Task: estimate the harmonic transition-state theory on RPBE//rev-vdW-DF2 result for the surface reaction cyclo[C(CHCH<sub>2</sub>)CHCHCHCH](ads) → cyclo[C(CHCH)CHCHCHCH](ads) + H(ads) on Mo(110).
Answer: log10 of the forward rate constant in s⁻¹ (200 °C) 6.2, log10 of the forward rate constant in s⁻¹ (300 °C) 7.4, log10 of the forward rate constant in s⁻¹ (400 °C) 8.2 and log10 of the backward rate constant in s⁻¹ (300 °C, per site at unit coverages) 3.4

Q: What does RPBE give for Zr at the coincidence interface of Ru(0001) with β-Si3N4(0001) (one solute atom per 1.58 nm², matched at 25:3 surface cells, rotated by 30°, Si3N4 strained by 2.6% and 2.6%) (remark: the same calculation in r2SCAN missed its lab check; an idealized interface, with no sites tried inside the Si3N4)?
A: The Rice-Wang change in the work of separation per solute atom (negative if embrittling) (solute on the Ru fracture surface) is 0.65 eV.

Q: What does RPBE//rev-vdW-DF2 give for the CH<sub>2</sub>C(O)CHC(CH<sub>2</sub>)O* + O* → CH<sub>2</sub>C(O)CHC(CH)O* + OH* step on the (10-11) surface of Ru?
A: The activation barrier from the separately adsorbed reactants is 1.84 eV.

Q: What does r2SCAN+rVV10 give for free-standing 1T-HfSe<sub>2</sub> ML with OH in place of one Se atom (remark: a shallow level, mostly set by the cell's size; depends on the cell's size; one charge is never the lowest in HSE06 (negative U); such values missed their lab check)?
A: The transition level above valence band (+1/0) is 0.78 eV, the transition level below conduction band (+1/0) is 0.18 eV and the transition level relative to the vacuum level (+1/0) is -5.12 eV.

Task: estimate the r2SCAN result for a Ga atom (neighbours O at 1.93, 1.97 and 1.98 Å; nearest metal Ga at 2.84 Å; 1.6 Å from the defect) with the most spin in its sphere at an O vacancy (charge +1; the missing O was bonded to 3 Ga; nearest metals Ga at 1.6 Å, Ga at 2.8 Å, Ga at 2.9 Å, Ga at 3.2 Å and Ga at 3.3 Å) in a-Ga<sub>2</sub>O<sub>3</sub> (remark: a learned potential made the glass; this form is never the stable one in HSE06).
Answer: net s spin on the atom (in its PAW sphere) 0.260 electrons, net p spin on the atom (in its PAW sphere) 0.110 electrons and net d spin on the atom (in its PAW sphere) -0.001 electrons

Q: What does RPBE give for CoSi<sub>2</sub> (Fm-3m, no. 225) (fluorite-type structure, in shear on (001) along [100], other stresses relaxed) (remark: not checked against measurements; in r2SCAN an instability sets in before the peak)?
A: The engineering shear strain at the peak stress is 27.3 %.

Q: What does scalar-relativistic r2SCAN give for an isolated pair of neutral P and Zn atoms (lowest electronic state found, relative to the separate atoms) (remark: not checked against measurements)?
A: The interaction energy (0.5 Å apart) is 876.0 eV, the interaction energy (0.6 Å apart) is 504.1 eV, the interaction energy (0.7 Å apart) is 283.4 eV, the interaction energy (0.8 Å apart) is 163.6 eV, the interaction energy (0.9 Å apart) is 99.14 eV and the interaction energy (1 Å apart) is 62.86 eV.

Q: What does B2GP-PLYP-D3(BJ)//ωB97X-D3(BJ) give for the gas-phase dissociative electron attachment e⁻ + GeH2Br2 → GeHBr2⁻ + H (remark: not checked against measurements)?
A: The thermochemical threshold energy at 0 K is 0.19 eV.

Q: What does r2SCAN-D4//ωB97X-D3(BJ) give for dissociative electron attachment to gas-phase IrH<sub>2</sub>Cl yielding IrH<sub>2</sub>⁻ + Cl (remark: not checked against measurements; a ground state's spin is unsure)?
A: The thermochemical threshold energy at 0 K is 2.63 eV.

Task: estimate the ωB97X-D3(BJ) result for gaseous MgMe(NH2)⁺ (doublet, cation of: amido(methyl)magnesium).
Answer: Mg-C distance 2.040 Å, Mg-N distance 2.132 Å and C-Mg-N angle 180 degrees

Task: estimate the harmonic transition-state theory on rev-vdW-DF2 result for the reaction Co(PF3)* → Co* + PF3* on Al/Co-terminated CoAl(110) (remark: this method missed its lab check on barriers; the program warned about an electronic state; the saddle has no imaginary mode on a rigid slab; an earlier saddle may be higher; the saddle is mainly another motion than the bond's breaking).
Answer: log10 of the backward rate constant in s⁻¹ (300 °C, per site at unit coverages) 6.5

Q: What does LDA on rescaled PBEsol geometries give for the A step (close-packed, with a square microfacet) on the (111) surface of Ir (Fm-3m, no. 225) (unreconstructed, one layer high, from the vicinal (223) surface with terraces 11.0 Å wide) (remark: the same calculation in r2SCAN+rVV10 missed its lab check)?
A: The step formation energy per period is 742 meV and the step formation energy per length is 274.2 meV/Å.